Computed values

BaIrPdIn₂ (No. 129), neutral In vacancy defect (4-fold site), 30-atom supercell, referenced to the pure elements by HSE (remark: doubtful: it includes the strain energy of another functional's geometry) → E_form 2.55 eV
RhAu₂Bi₄ (No. 12), neutral Au on the Rh site, 28-atom supercell, referenced to the pure elements by BLYP (remark: doubtful: it includes the strain energy of another functional's geometry) → E_form 0.80 eV
NaBaHgBi (No. 216), neutral Na vacancy defect, 32-atom supercell, referenced to the pure elements by r²SCAN → E_form 1.78 eV
Ta₂TiO₆ (No. 136), neutral Ti vacancy defect, 36-atom supercell, referenced to the pure elements by r2SCAN+rVV10 → E_form 1.90 eV
Mg₂La₂Sb₂N (No. 139), neutral N vacancy defect, 35-atom supercell, referenced to the pure elements by HSE (remark: doubtful: it includes the strain energy of another functional's geometry) → E_form 2.04 eV
Pd2Cu13 (P-1), neutral Cu vacancy (site 2 of 7), 30-atom cell, Cu-rich by GGA-PBEsol → E_form 1.25 eV
La2Ag4ZnAl3 (C222), neutral Al vacancy (5-fold site), 30-atom cell, from the pure elements by HSE (remark: doubtful: it includes the strain energy of another functional's geometry) → E_form 1.10 eV
AgSnBi (No. 166), neutral Ag on the Sn site, 24-atom supercell, referenced to the pure elements by r2SCAN+SOC (remark: doubtful: it includes the strain energy of another functional's geometry) → E_form 0.20 eV
Si₃CGe₂ (No. 20), neutral Si vacancy defect (next to 1 C), 24-atom supercell, referenced to the pure elements by GGA-PBEsol → E_form 2.19 eV
D019 Mg3Y (P63/mmc), neutral Mg vacancy, 24-atom cell, Mg-rich by HSE (remark: doubtful: it includes the strain energy of another functional's geometry) → E_form 1.41 eV
Pd₅Se₈ (No. 119), neutral Se vacancy defect (3-fold site), Pd-rich environment, 26 atoms per supercell by HSE (remark: doubtful: it includes the strain energy of another functional's geometry) → E_form 0.14 eV
Co₂Pt (No. 62), neutral Co vacancy defect (site 2 of 2), Co-rich environment, 24 atoms per supercell by GGA-PBEsol → E_form 1.68 eV